Calculated properties

At the DFT-r2SCAN level, wurtzite-type AlN with magnesium substituted on 8.33% and zirconium on 8.33% of the cation sites ((0001) film at -1% biaxial strain, one quasi-random Al40Mg4Zr4N48 cell, uniform polarization reversal through the layered hexagonal structure) (remark: the same calculation in r2SCAN+rVV10 missed its lab check; real films switch at far lower fields) shows an ideal coercive field from the steepest point of the switching energy profile, forward of 33.4 MV/cm and an intrinsic coercive field from the maximum slope of the switching path, backward of 32.9 MV/cm. According to DFT-r2SCAN, an O atom (bonded to 2 Ga and 1 Zn; 3.98 Å from the defect) at interstitial H (charge +1; as a hydroxyl; nearest metals Ga at 2.3 Å, Zn at 2.3 Å, Ga at 2.7 Å, Ga at 3.0 Å and Ga at 3.6 Å) in amorphous oxide of Ga and Zn in the atomic ratio 5:1 (remark: such values missed their lab check; a learned potential made the glass) has an oxygen-17 quadrupolar coupling C_Q of 5.65 MHz and a quadrupolar asymmetry parameter η_Q of 0.25. According to r²SCAN+rVV10//rev-vdW-DF2, bond scission CH₃OH* → CH₃O* + H* on Mo(110) bearing 1.1 coadsorbed toluene per nm² (1.75 nm² cell) (remark: the same calculation in rev-vdW-DF2 missed its lab check on clean surfaces' barriers; the clean surface's cell may differ in width) has a transition-state destabilisation relative to the clean surface, both energies referenced to the gas (positive = less stable) of 0.10 eV. At the rev-vdW-DF2 level, Sn_6/4H-SiC(0001) with each topmost Si atom capped by one H (lowest form found, unreacted with the surface) (remark: the same calculation in r2SCAN+rVV10 missed its lab check; the program warned about an electronic state) shows a cohesive energy per atom of the adsorbed cluster, including its bonding to the surface, vs. free atoms (positive = bound) of 2.73 eV. At the ωB97M-V//ωB97X-D3(BJ) level, the gas-phase ion-pair formation e⁻ + PMe2(OiPr) → PMe(OiPr)⁺ + CH3⁻ + e⁻ (remark: not checked against measurements) shows a 0 K thermochemical limit for the reaction of 9.80 eV. According to DLPNO-CCSD(T)/CBS//B3LYP-D4 plus ωB97M-V/SMD solvation, the reaction of TiF₃(OSi(OH)₃) with HF in water to yield Si(OH)₄ and TiF₄ (undissociated molecules at 1 mol/L in pure water, no explicit solvent) (remark: checked against only a few measurements; the continuum hydrates HF too weakly) has a free energy of reaction ΔG_r (T = 25 °C) of -21.6 kJ/mol. According to rev-vdW-DF2, a single Zn adatom on clean RuAl(110) has a minimum adatom–Ru distance in the ground-state adsorption geometry of 2.52 Å, an elevation above the unadsorbed surface's outermost atom at the energetically lowest site of 2.01 Å, a Bader charge at the most stable site of 0.12 e and an absolute value of the Hirshfeld-projected spin moment on the adatom, most stable site of 0.00 μ_B. At the r²SCAN-D4//ωB97X-D3(BJ) level, an intermediate of the gas-phase ligand exchange Ir(EtCp)(cod) + AlH3 → IrH(cod) + AlH2(EtCp) (singlet, with both the old and the new bonds; cod: 1,5-cyclooctadiene) (remark: not checked against measurements) shows an enthalpy relative to the separated reactants at 298 K of -87.1 kJ/mol. At the LAK on r²SCAN geometries level, a Ga atom (bonded to 4 O at 1.82 to 1.89 Å) (the 4th highest in coupling of 4 such) in a-Ga₂O₃ (defect-free, quenched sample 8) (remark: such values missed their lab check; a learned potential made the glass) shows a NQCC C_Q for Ga-71 of -22.5 MHz. At the ωB97M-V//ωB97X-D3(BJ) level, gaseous Cu(hfac)2⁻ (anion of: bis(hexafluoroacetylacetonato)copper) shows a GS spin multiplicity of 1. According to DD-RSH-CAM, carbon on the aluminum site in ordered In₀.₂₅Al₀.₇₅P in No. 215 (an ordered alloy) (remark: this method missed its lab check) has a maximum stable charge state of 1 e and a lowest stable net charge of -1 e. According to harmonic transition-state theory on RPBE//rev-vdW-DF2, AlH(CH₂CHCH₂)* → AlH* + CH₂CHCH₂* on Al-terminated Ni₂Al₃(10-11) (remark: the saddle has no imaginary mode on a rigid slab; the barrier may be too low, as DFT didn't follow the whole path; the barrier may be far too high, as the path may not begin at the reactant's lowest pose) has a log10 k_f(200 °C) in s⁻¹ of 7.1, a log10 k_f(300 °C) in s⁻¹ of 8.4, a log10 k_f(400 °C) in s⁻¹ of 9.2 and a lg(k_rev/s⁻¹) at 300 °C, site-normalised, unit coverages of 5.0. According to DD-PBE0 on HSE06 geometries, Zr on Hf's site next to Zr on Hf's site in monoclinic HfO2 in P21/c (charge -1, spin 1/2, about C1 symmetry, nucleus: O with 2 Hf at 2.00 to 2.10 Å and 1 Zr at 2.09 Å, 2.09 Å from the atom with the most spin) has a ¹⁷O isotropic hyperfine coupling constant of -1.76 MHz, a ¹⁷O dipolar hyperfine coupling T (A∥ = a_iso + 2T) of -3.59 MHz, an oxygen-17 quadrupole coupling constant (QCC) of 1.04 MHz and a spin-up minus spin-down electron count in the atom's Voronoi cell of 0.054 electrons. At the HSE06 ΔSCF on r²SCAN+rVV10 geometries level, a Mo atom (bonded to 6 C) of intact adsorbed Mo(CO)6 on clean MgO(100) slab (coverage 0.71 per nm²) (remark: its lab check passed, but had no case like this; its calibration, in a metal, may not carry over; a bond of the surface opens; less sure for a transition metal in a compound) shows a Mo 3d5/2 binding energy (referenced to the vacuum level of the adsorbate-free surface, calibrated to one measured line) of 232.74 eV. According to r²SCAN+rVV10, the etch step (*O)3Si(OCH3) + HF(g) + NH3(g) → (*O)3SiF + CH3OH(g) + NH3(g) (HF replacing OCH3, with NH3 as the proton's relay) on α-cristobalite SiO2(101) with 4.9 OCH3 per nm² (1.63 nm² cell) has a Δμ_⊥ per cell (outward positive, post-step minus pre-step surface, any gas product gone) of -0.15 e Å. At the DD-r²SCAN level, the hydrogen interstitial adjacent to zirconium on the scandium site in cubic scandium oxide in No. 206 (in its lowest form at each charge) (remark: the pair may not be bound; not checked against measurements) shows an ε(0/2-) − E_v of 6.12 eV, a pressure coefficient of ε(0/-2) − E_V of 19 meV/GPa and a pressure dependence of the (0/-2) level depth below E_C, d(E_C − E_T)/dP of -11 meV/GPa. According to DD-r²SCAN, interstitial O in cubic Y2O3 in Ia-3 (net spin 1 μB at charge -1 and 0 μB at charge -2) (remark: one charge is never the lowest (negative U)) has a generalized coordinate change ΔQ, charge states -1/-2 of 3.20 amu^½ Å and a maximum atomic displacement between charge states -1 and -2 of 0.17 Å. At the DFT-r2SCAN level, an O atom (bonded to 2 In and 2 Zn; 2.98 Å from the defect) at interstitial H (charge -1; as a hydroxyl; nearest metals Zn at 2.3 Å, In at 2.5 Å, In at 2.7 Å, In at 2.8 Å and In at 2.9 Å) in amorphous oxide of In and Zn in the atomic ratio 2:1 (remark: such values missed their lab check; a learned potential made the glass; it may ionize in a larger cell; metals trap two of the electrons, and in HSE06 such forms are almost never as stable as charge +1) shows an oxygen-17 quadrupolar coupling C_Q of -1.37 MHz and a quadrupolar asymmetry parameter η_Q of 0.77. At the DFT-HSE06 level, an indium monovacancy adjacent to tungsten on the indium site in InGaZnO₄ (IGZO) in No. 10 (Ga and Zn ordered in rows, charge -1, spin 1/2, on the In site with 6 O at a mean 2.19 Å and the In site with 6 O at a mean 2.19 Å, about C1 symmetry, nucleus: In with 6 O at 2.09 to 2.25 Å, 3.27 Å from the atom with the most spin) (remark: sensitive to the k-mesh) shows a quadrupolar coupling constant C_Q of ¹¹⁵In of 172 MHz, an electric field gradient asymmetry parameter of 0.78, a spin-up minus spin-down electron count in the atom's Voronoi cell of 0.022 electrons, a s-orbital spin population in the atom's PAW sphere of 0.019 electrons, a spin-up minus spin-down p occupation in the atom's PAW sphere of 0.007 electrons and a N_d↑ − N_d↓ in the atom's PAW sphere of 0.001 electrons. At the DFT-r2SCAN level, polar orthorhombic HfO₂ (space group Pca2_1) with 3.12% of the cations replaced by Mg and 3.12% by Mo (stress-free, one quasi-random Hf30MgMoO64 cell, uniform polarization reversal through the tetragonal structure) (remark: not checked against measurements) shows a polarisation switching barrier of 59.8 meV per formula unit, a reaction energy of polarization switching, E_final − E_initial, without dopant rearrangement of -1.9 meV per formula unit and a c-axis spontaneous polarization, half the polarization change on switching of 51.0 μC cm⁻². According to rev-vdW-DF2, the elementary step CNH₂* + * → CNH* + H* on Mo₅Si₃(110) with Si termination (remark: this method missed its lab check) has a reaction barrier measured from the adsorbed reactant of 1.50 eV. At the HISS level, a silicon vacancy near the interface of SiO₂ with the (001) surface of relaxed Si₀.₂₅Ge₀.₇₅ (2.4 Å into the Si0.25Ge0.75 from interface 1, at a site bonded to 2 Ge + 2 Si) (remark: one site in one model; includes a wider rearrangement of the stack; not converged with the cell's size; the same calculation in HSE06 missed its lab check) shows a thermodynamic charge transition level ε(-1/-2) referenced to the Si₀.₂₅Ge₀.₇₅ valence band maximum of 0.80 eV. At the rev-vdW-DF2 level, the decomposition of SiH₃Cl* to SiH₃* + Cl* over Co/Si-terminated CoSi(100) in the presence of coadsorbed CH₂CHCH₂ (3.4 nm⁻²) (1.17 nm² cell) (remark: this method missed its lab check on clean surfaces' barriers; the layer rearranges into a higher form than its reference, and a lower one may exist; it may split as it lands) shows a reaction barrier measured from the adsorbed reactant of 0.70 eV. According to LAK on r²SCAN geometries, an O atom (bonded to 2 Ga and 2 Zn at 1.83 to 2.43 Å) in amorphous oxide of Ga and Zn in the atomic ratio 1:2 (defect-free, quenched sample 6) (remark: such values missed their lab check; a learned potential made the glass) has an oxygen-17 quadrupolar coupling C_Q of 4.81 MHz. According to DFT-HSE06, interstitial O near the interface of SiO₂ on Si₀.₇₅Ge₀.₂₅(001) strained to Si (1.8 Å into the Si0.75Ge0.25 from interface 1, bonded to 2 Si at charge 0, bonded to 2 Si at charge -2) (remark: one site in one model; one charge is only metastable; its rebonding leaves an atom further out short of a bond; the defect moves or rebonds away from this site; its depth differs with its charge; this method missed its lab check; includes rebonding) has an E_T,vert(-1→0) − E_V(Si₀.₇₅Ge₀.₂₅) of 0.13 eV, an E_relax after vertical transition (-1 → 0) of 3.66 eV and an offset ΔQ of the potential energy minima in the configuration coordinate diagram, 0/-1 of 10.9 amu^½ Å. At the LAK on r²SCAN geometries level, an O atom (bonded to 1 Ga and 3 Zn; 2.93 Å from the defect) at an O vacancy holding two H (charge +2; as one H on metal and a hydroxyl; the missing O was bonded to 4 Zn; nearest metals Zn at 1.9 Å, Zn at 1.9 Å, Zn at 2.3 Å, Zn at 2.9 Å and Zn at 3.1 Å) in amorphous oxide of Ga and Zn in the atomic ratio 1:5 (remark: such values missed their lab check; a learned potential made the glass) shows an oxygen-17 quadrupolar coupling C_Q of 2.54 MHz. At the RPBE + transition-state theory with r²SCAN vibrations level, the W atom adsorbed on Si-terminated WSi₂(112) (C11b phase) (top atoms shifted to the lowest form found in the cut's own cell) (remark: the same calculation in r2SCAN missed its lab check on pure metals' adatoms; its lowest form is W on Si's site plus Si adatom; a lower path may exist; may depend on the cell's size; uses lower magnetic states in which it wasn't relaxed; this form of the face wouldn't be stable in equilibrium; may not be converged with the cell's size) shows a log₁₀ δD (surface mass transport, cm³/s, 100 °C, along [11-1], stoichiometric) of -55.8, a log₁₀ δD (surface mass transport, cm³/s, 300 °C, along [11-1], stoichiometric) of -38.9 and a log₁₀ δD (surface mass transport, cm³/s, 400 °C, along [11-1], stoichiometric) of -34.2. At the PBEsol on HSE06 geometries level, chromium on the hafnium site in ordered Hf₀.₅Zr₀.₅O₂ in No. 7 (polar orthorhombic phase, Hf and Zr in alternate (001) planes, charge +1, spin 1/2, about C1 symmetry, nucleus: O with 2 Zr at 2.12 to 2.39 Å, 1 Cr at 2.13 Å and 1 Hf at 2.26 Å, 2.13 Å from the atom with the most spin) (remark: may be spin-contaminated) shows a ¹⁷O isotropic hyperfine coupling constant of 1.72 MHz, a ¹⁷O dipolar hyperfine coupling T (A∥ = a_iso + 2T) of 2.03 MHz, an oxygen-17 quadrupole coupling constant (QCC) of -2.15 MHz and a spin-up minus spin-down electron count in the atom's Voronoi cell of 0.006 electrons. At the HSE06 ΔSCF on r²SCAN+rVV10 geometries level, a B atom (in B2H6; bonded to 4 H, and to Cu of the surface) of reacted B2H6 (rearranged) on clean Cu₂O(111) slab (coverage 0.81 per nm²) (remark: its lab check passed, but had no case like this; another termination may be more stable; the surface is metastable, as it has a lower form; includes a rearrangement of the slab; other products may be lower) shows a B 1s binding energy (referenced to the vacuum level of the adsorbate-free surface, calibrated to one measured line) of 193.59 eV. At the ωB97M-V//ωB97X-D3(BJ) level, the reactant complex of the gas-phase abstraction Nb((CH3)3CN)(N(CH3)2)3 + OH → Nb((CH3)3CN)(CH3NCH2)(N(CH3)2)2 + H2O (doublet) (remark: not checked against measurements) shows an enthalpy relative to the separated reactants at 298 K of -200.2 kJ/mol. At the r²SCAN+rVV10 level, a single N adatom on clean TaC(100) shows a minimum adatom–C distance in the ground-state adsorption geometry of 1.32 Å, an elevation above the unadsorbed surface's outermost atom at the energetically lowest site of 1.18 Å, a Bader charge at the most stable site of -1.37 e and an absolute value of the Hirshfeld-projected spin moment on the adatom, most stable site of 0.00 μ_B. At the PBEsol ΔSCF on r²SCAN+rVV10 geometries level, a surface Ga atom (bonded to 3 As, and to C of the adsorbate; 0.7 Å below the adsorbate-free surface's top heavy atom) beside intact adsorbed CO on clean In₀.₅Ga₀.₅As(110) slab (coverage 0.69 per nm²) (remark: its lab check passed, but had no case like this; the alloy is an ordered stand-in; its calibration, in a metal, may not carry over) shows a Ga 2p3/2 binding energy (referenced to the vacuum level of the adsorbate-free surface, calibrated to one measured line) of 1121.86 eV.